Relaxed structures from a DFT study of a Si vacancy near the interface of SiO2 on Si(111)

They can include metastable forms and reference structures, such as a clean host or a free molecule. Learned potentials proposed many of the starting structures, and made any amorphous part.

A periodic cell (H12O170Si363, charge -2), relaxed in HSE06:
545
Lattice="11.5491 13.3358 0 -11.5491 13.3358 0 -0.2515 0.7446 30.4363" pbc="T T T"
Si -2.043 3.629 0.556
Si -2.062 16.967 0.584
Si -1.991 10.269 0.695
Si 1.828 10.284 0.749
Si 5.589 10.346 0.703
Si -5.981 10.372 0.722
Si -3.983 13.553 0.701
Si -0.131 13.622 0.717
Si 7.598 13.561 0.675
Si 0.011 20.264 0.746
Si -1.979 23.619 0.699
Si -0.106 0.332 0.809
Si 0.008 6.903 0.756
Si 3.726 6.924 0.762
Si 3.76 13.738 0.814
Si 1.919 16.801 0.765
Si 5.636 16.956 0.841
Si 3.724 20.303 0.752
Si 1.889 3.453 0.887
Si -3.957 6.878 0.864
Si -3.962 20.179 0.863
Si 1.815 23.768 0.929
Si -7.835 13.765 0.984
Si -6.04 16.87 1.079
Si -3.994 9.193 1.372
Si 7.574 9.169 1.358
Si -3.965 15.812 1.446
Si 7.613 15.825 1.408
Si -0.177 2.551 1.53
Si 1.873 5.733 1.545
Si -1.969 5.812 1.482
Si -0.081 9.143 1.508
Si -7.834 9.193 1.547
Si 3.737 9.156 1.524
Si -2.035 12.484 1.495
Si 1.832 12.53 1.462
Si 5.662 12.536 1.52
Si 9.53 12.494 1.506
Si -0.131 15.85 1.455
Si 1.875 19.073 1.495
Si -1.955 19.156 1.496
Si -0.072 22.5 1.517
Si -5.914 12.548 1.581
Si -5.918 19.148 1.616
Si 5.633 19.18 1.594
Si -9.749 12.649 1.801
Si 3.788 15.853 1.775
Si -7.916 15.796 2.111
Si -1.962 5.807 3.837
Si -3.949 9.179 3.773
Si 7.608 9.171 3.762
Si 1.836 12.502 3.832
Si -3.927 15.807 3.824
Si -0.099 15.833 3.832
Si 7.635 15.806 3.789
Si 0.082 2.39 3.881
Si 1.848 5.763 3.9
Si -0.085 9.143 3.858
Si -7.781 9.17 3.888
Si 3.761 9.151 3.873
Si -5.895 12.517 3.93
Si -2.018 12.483 3.851
Si 5.684 12.504 3.873
Si 9.551 12.511 3.86
Si -1.976 19.146 3.852
Si 1.862 19.121 3.859
Si -5.878 19.168 3.938
Si 5.68 19.165 3.923
Si -0.083 22.491 3.858
Si 3.772 15.829 4.061
Si -9.738 12.744 4.234
Si -7.968 15.742 4.456
Si -0.091 4.625 4.601
Si -3.909 4.699 4.585
Si -2.034 8.045 4.592
Si 1.841 8.011 4.622
Si -5.847 8.066 4.64
Si 5.708 8.07 4.641
Si -3.951 11.38 4.624
Si -0.083 11.375 4.617
Si 3.757 11.384 4.636
Si 7.627 11.379 4.603
Si -2.008 14.708 4.628
Si 9.591 14.767 4.558
Si -3.916 18.04 4.608
Si -2.02 21.386 4.6
Si 1.844 21.361 4.615
Si -0.068 24.717 4.632
Si -7.833 11.393 4.676
Si -5.844 14.739 4.717
Si 1.809 14.706 4.668
Si 5.731 14.714 4.671
Si -0.067 18.038 4.65
Si 3.771 18.065 4.729
Si 3.781 4.721 4.759
Si -9.466 14.612 6.221
Si -3.884 4.692 6.944
Si -0.02 4.668 6.943
Si 9.604 14.696 6.91
Si -5.819 8.039 6.992
Si -1.99 8.025 6.961
Si 1.858 8.029 6.972
Si 5.718 8.063 6.994
Si -7.734 11.354 7.013
Si -3.904 11.353 6.983
Si -0.071 11.37 6.974
Si 3.774 11.377 6.995
Si 7.637 11.368 6.964
Si -5.767 14.678 7.04
Si -1.972 14.704 6.986
Si 1.847 14.696 7.022
Si 5.75 14.697 7.011
Si -3.908 18.043 6.966
Si -0.059 18.041 6.998
Si -2.003 21.381 6.969
Si 1.86 21.37 6.967
Si -0.087 24.709 6.968
Si 3.779 4.736 7.071
Si 3.789 18.05 7.053
Si -11.461 13.654 7.521
Si 1.893 3.426 7.573
Si -1.958 3.578 7.715
Si -0.057 6.896 7.731
Si -7.775 13.618 7.653
Si 7.689 13.589 7.742
Si 1.848 23.595 7.737
Si -3.906 6.909 7.76
Si 3.794 6.957 7.786
Si -5.821 10.247 7.79
Si -1.982 10.244 7.766
Si 1.845 10.249 7.752
Si 5.714 10.28 7.771
Si -3.863 13.567 7.791
Si -0.071 13.58 7.792
Si 3.801 13.602 7.779
Si -5.82 16.927 7.756
Si -1.989 16.932 7.754
Si 1.857 16.927 7.787
Si 5.743 16.931 7.75
Si -3.916 20.265 7.768
Si -0.065 20.273 7.753
Si 3.79 20.279 7.773
Si -1.992 23.599 7.769
Si -11.574 13.612 9.947
Si 1.869 3.54 9.967
Si -7.782 13.612 10.044
Si -1.975 3.592 10.062
Si -3.911 6.924 10.125
Si -0.047 6.918 10.088
Si 3.789 6.935 10.12
Si 1.838 10.241 10.104
Si -5.828 10.261 10.135
Si -1.98 10.255 10.129
Si 5.712 10.27 10.125
Si -3.899 13.57 10.13
Si -0.086 13.578 10.147
Si 3.792 13.598 10.143
Si 7.657 13.578 10.089
Si -5.807 16.929 10.094
Si -1.989 16.936 10.101
Si 1.86 16.927 10.131
Si 5.747 16.928 10.093
Si -3.916 20.27 10.131
Si -0.055 20.271 10.111
Si 3.791 20.266 10.116
Si -1.986 23.604 10.123
Si 1.84 23.579 10.086
Si -0.052 2.469 10.81
Si 1.876 5.762 10.831
Si -9.701 12.475 10.82
Si -7.749 15.841 10.834
Si -1.969 5.815 10.864
Si -0.074 9.123 10.932
Si -7.775 9.155 10.869
Si -3.9 9.152 10.915
Si 3.776 9.156 10.876
Si -5.855 12.495 10.882
Si 1.853 12.457 10.88
Si 5.732 12.488 10.914
Si 9.598 12.508 10.865
Si -3.892 15.799 10.881
Si -0.079 15.817 10.883
Si 3.816 15.849 10.877
Si 7.67 15.799 10.86
Si -5.845 19.139 10.9
Si 5.706 19.138 10.898
Si -1.976 19.164 10.882
Si 1.872 19.152 10.904
Si -3.904 22.501 10.91
Si -0.076 22.479 10.932
Si -2.006 12.466 10.963
Si -0.065 2.476 13.162
Si -1.957 5.827 13.212
Si 1.884 5.789 13.207
Si 3.768 9.151 13.21
Si -9.714 12.448 13.173
Si 1.839 12.44 13.223
Si -3.879 15.794 13.226
Si -0.076 15.817 13.224
Si 7.675 15.794 13.206
Si -7.728 15.871 13.187
Si 3.827 15.874 13.222
Si -1.962 19.167 13.228
Si 3.766 22.486 13.205
Si -0.092 9.121 13.308
Si -3.9 9.159 13.271
Si -5.851 12.491 13.255
Si -2.035 12.478 13.33
Si 5.717 12.487 13.277
Si 9.536 12.497 13.258
Si -5.853 19.127 13.256
Si 1.882 19.149 13.264
Si 5.696 19.127 13.256
Si -3.904 22.5 13.265
Si -0.094 22.466 13.308
Si -9.654 14.703 13.804
Si 1.896 14.704 13.829
Si -3.875 4.69 13.915
Si -5.848 8.04 13.933
Si 5.703 8.04 13.932
Si -3.878 18.028 13.928
Si -0.042 4.687 13.981
Si 1.874 8.009 14.013
Si -7.783 11.361 13.992
Si 3.781 11.356 14.012
Si -5.831 14.737 13.998
Si 5.731 14.738 14.003
Si -0.048 18.035 14.015
Si 1.871 21.368 14.041
Si -0.106 24.711 14.033
Si -2.028 8.005 14.128
Si -0.108 11.361 14.059
Si 7.617 11.364 14.136
Si -1.97 14.716 14.109
Si 9.594 14.721 14.069
Si -7.776 18.053 14.146
Si -2.031 21.35 14.128
Si -3.965 11.356 14.154
Si 3.778 18.061 14.168
Si -9.617 14.679 16.086
Si 1.933 14.68 16.11
Si -5.856 8.036 16.247
Si 5.693 8.036 16.246
Si -3.856 17.992 16.243
Si 7.694 17.993 16.23
Si -0.016 4.701 16.332
Si -7.817 11.342 16.343
Si -5.833 14.746 16.346
Si 5.723 14.746 16.346
Si 1.881 8.024 16.37
Si 3.74 11.342 16.356
Si -0.175 11.359 16.416
Si -0.019 18.042 16.362
Si 1.878 21.368 16.394
Si -0.176 24.698 16.394
Si -2.071 7.948 16.528
Si -1.942 14.738 16.501
Si 9.614 14.74 16.465
Si -2.076 21.284 16.527
Si -4.015 11.334 16.573
Si 7.551 11.333 16.56
Si -7.779 18.067 16.593
Si 3.775 18.068 16.611
Si -11.472 13.621 17.031
Si -7.751 13.582 17.002
Si 3.807 13.583 17.014
Si 1.82 3.445 17.12
Si -4.099 6.786 17.147
Si -0.033 6.914 17.147
Si 1.768 10.264 17.07
Si 0.076 13.62 17.052
Si 7.623 13.637 17.137
Si 1.821 16.785 17.139
Si -5.753 16.978 17.14
Si 5.804 16.976 17.14
Si 1.762 23.609 17.076
Si -1.928 3.673 17.205
Si 5.562 10.151 17.25
Si -3.939 13.638 17.162
Si -1.931 17.009 17.23
Si -4.104 20.122 17.154
Si -0.04 20.258 17.162
Si 3.853 7.048 17.283
Si -5.998 10.152 17.251
Si -2.074 10.178 17.294
Si 3.855 20.386 17.292
Si -2.064 23.512 17.291
H -7.814 13.621 18.481
H 3.756 13.624 18.493
O -10.992 13.791 18.611
O 0.558 13.793 18.632
O 1.534 2.989 18.701
O -4.644 6.461 18.697
O 1.66 10.286 18.703
O 1.536 16.33 18.719
O -4.655 19.801 18.703
O 1.64 23.639 18.71
O -1.813 3.904 18.846
O -4.121 13.842 18.79
O 7.445 13.84 18.765
O -5.432 17.217 18.753
O 6.134 17.211 18.751
O 4.136 7.442 18.889
O -6.303 9.847 18.869
O 5.259 9.842 18.867
O -2.048 10.022 18.949
O -1.818 17.24 18.871
O 4.141 20.776 18.897
O -2.029 23.337 18.945
Si 0.18 6.809 19.476
Si -10.345 14.965 19.517
Si 1.209 14.968 19.535
Si 0.17 20.15 19.49
Si -5.002 18.506 19.643
Si 6.562 18.503 19.638
Si -7.005 8.726 19.837
Si 4.55 8.722 19.832
H 1.22 5.83 19.866
H 1.215 19.173 19.871
O -1.281 6.262 20.018
O -1.286 19.596 20.042
O 0.616 8.272 20.085
Si 1.626 9.549 20.128
O 7.944 11.686 20.149
Si 8.026 13.292 20.148
O 0.608 21.614 20.097
Si 1.616 22.893 20.131
Si -2.019 4.814 20.181
O -3.604 11.71 20.195
Si -3.53 13.318 20.18
Si -2.032 18.152 20.202
O -2.006 13.801 20.343
O 9.551 13.767 20.322
O -9.009 14.434 20.254
O 2.55 14.437 20.263
O -3.61 4.903 20.438
Si -2.666 10.41 20.388
O -3.625 18.244 20.443
Si -2.659 23.734 20.377
O 3.155 9.19 20.504
O 3.146 22.529 20.501
O 0.129 1.898 20.688
O 0.14 15.239 20.71
O -6.241 18.692 20.685
O 5.323 18.694 20.679
O -3.564 9.246 21.045
O -3.554 22.574 21.05
O -6.014 8.488 21.121
O 5.542 8.483 21.115
O 1.118 10.632 21.203
O 1.116 23.971 21.214
O -1.49 10.711 21.431
O -4.341 13.932 21.402
O 7.207 13.889 21.369
Si -0.895 14.226 21.425
Si 10.647 14.219 21.407
O -1.495 24.061 21.426
O -1.41 4.147 21.5
O -1.442 17.482 21.528
O -6.799 14.745 21.554
O 4.762 14.746 21.56
Si -8.397 14.81 21.691
Si 3.165 14.81 21.7
O -0.14 12.891 21.918
O -0.138 26.234 21.921
Si -4.831 9.137 22.046
Si 6.72 9.136 22.043
Si -0.108 11.28 22.007
Si -0.113 24.623 22.011
O -8.855 16.306 22.118
O 2.702 16.303 22.133
Si -6.368 18.826 22.295
Si 5.196 18.825 22.288
Si -5.538 14.23 22.404
Si 6.038 14.228 22.387
O 1.402 6.878 22.594
O -5.238 10.583 22.638
O 6.311 10.588 22.623
O -1.51 15.101 22.648
O 10.011 15.1 22.613
O 1.408 20.175 22.592
O -4.902 6.057 22.689
O -4.916 19.39 22.692
Si -1.133 3.327 22.847
O 3.942 6.436 22.775
O -8.919 13.79 22.842
O 2.643 13.785 22.846
O 3.954 19.765 22.77
Si -1.129 16.672 22.874
H 0.634 7.309 22.969
H 0.64 20.608 22.963
O -6.456 17.427 23.101
O 5.116 17.423 23.087
O 0.403 3.408 23.243
O -5.966 12.935 23.228
O 5.611 12.955 23.247
O 0.411 16.793 23.246
O -4.418 8.365 23.428
O 6.587 15.328 23.416
O -4.43 21.7 23.43
Si 1.967 3.393 23.509
O 0.027 10.834 23.539
O -5.038 15.308 23.48
Si 1.974 16.733 23.52
O 0.015 24.18 23.544
Si 2.546 6.358 23.617
Si 2.561 19.683 23.618
Si -5.51 11.555 23.89
Si 6.048 11.556 23.883
O 2.402 4.822 24.049
Si -4.51 6.864 24.015
Si -4.521 20.197 24.017
O -1.892 3.982 24.093
O -1.887 17.308 24.133
O 2.44 18.149 24.071
Si -5.611 16.613 24.21
Si 5.981 16.601 24.174
Si 2.262 14.047 24.407
Si -9.279 14.055 24.408
O -3.117 6.298 24.639
O -9.2 15.646 24.643
O -3.126 19.629 24.637
O -10.79 13.609 24.703
O 0.747 13.599 24.675
O 2.329 15.637 24.651
O -6.737 11.062 24.807
O 4.812 11.069 24.791
O -4.35 17.378 24.832
O 7.211 17.384 24.834
O 7.33 11.746 24.867
O -4.232 11.775 24.874
H -1.695 13.113 24.893
O 2.361 7.144 25.03
Si 0.719 10.584 24.964
O 2.297 10.887 24.959
H 9.865 13.183 24.984
O 2.369 20.486 25.02
Si 0.716 23.931 24.964
O 2.293 24.242 24.959
Si -2.903 4.732 25.073
Si -2.922 18.065 25.083
O -5.742 19.942 25.07
O 5.81 19.959 25.062
O 0.584 9.024 25.299
O -8.226 13.266 25.341
O 3.305 13.257 25.35
O 0.591 22.367 25.29
O 5.007 16.192 25.391
O -6.584 16.267 25.448
Si -8.004 11.682 25.592
Si 3.545 11.673 25.587
Si -0.441 13.07 25.642
Si -0.412 26.426 25.697
O -0.002 11.55 26.036
O -0.004 24.886 26.045
Si 1.457 7.935 26.112
Si 1.468 21.282 26.101
Si -4.027 11.985 26.473
Si 7.518 11.964 26.466
O -2.413 4.611 26.605
O -2.469 17.96 26.629
Si -5.81 19.631 26.665
Si 5.733 19.618 26.651
O -2.624 11.308 26.915
O 8.923 11.304 26.925
O -4.051 13.545 26.877
O 7.463 13.525 26.86
O 0.322 7.141 26.972
O -0.578 13.972 26.96
O 11.066 13.954 27.043
Si -6.46 16.637 27.021
Si 5.075 16.599 26.956
O 5.774 18.057 27.044
O 0.336 20.486 26.966
O -5.724 18.081 27.101
O -4.499 7.021 27.172
O 2.452 8.585 27.21
O -7.793 11.475 27.183
O 3.761 11.458 27.176
O -4.517 20.427 27.165
O 2.466 21.935 27.192
O 4.358 6.822 27.272
O 6.347 11.213 27.252
O -5.203 11.259 27.273
O 4.371 20.17 27.278
O 3.622 16.663 27.625
O 5.913 15.481 27.746
O -0.932 9.38 27.807
O -5.62 15.484 27.754
O -3.054 15.725 27.843
O 8.487 15.718 27.765
O -0.622 16.488 27.829
O -7.873 16.707 27.766
O -0.927 22.722 27.802
O -0.618 3.123 27.895
Si -2.132 3.681 27.91
O 1.562 15.12 27.943
Si -2.138 17.036 27.923
Si 5.002 10.837 28.02
Si -6.549 10.862 28.03
Si -4.252 14.685 28.005
Si 7.29 14.685 27.974
O -9.929 15.186 28.016
Si 3.751 21.438 28.042
O -2.086 7.058 28.125
Si -0.65 7.796 28.103
Si 3.738 8.079 28.054
O 4.851 9.237 28.07
O -6.684 9.259 28.054
Si -2.252 10.278 28.106
Si -0.034 14.997 28.068
O -2.087 20.4 28.088
Si -0.65 21.137 28.086
Si -2.239 23.625 28.123
Si 0.032 1.66 28.152
O -3.49 9.242 28.24
Si -3.585 7.634 28.316
Si -3.578 20.981 28.32
O -3.474 22.589 28.305
Si 2.677 15.98 28.731
Si -8.836 16.021 28.861
O -2.402 4.42 29.322
O -2.352 17.765 29.354
O 3.364 7.659 29.55
O -2.099 11.098 29.481
O -6.489 11.387 29.542
O 5.073 11.376 29.526
O -4.261 14.077 29.494
O 7.316 14.089 29.467
O -0.462 14.41 29.506
O -0.007 20.962 29.545
O 3.364 21.034 29.54
O -2.069 24.456 29.487
O -0.347 1.048 29.59
O 0.01 7.631 29.555
O 3.495 14.919 29.647
O 1.966 17.155 29.608
O 2.014 3.86 29.736
O -4.298 7.256 29.692
H 1.591 10.998 29.693
O -4.27 20.547 29.692
O -8.075 14.953 29.817
H 5.207 17.72 29.798
H 1.586 24.662 29.877
H -6.593 17.535 30.057
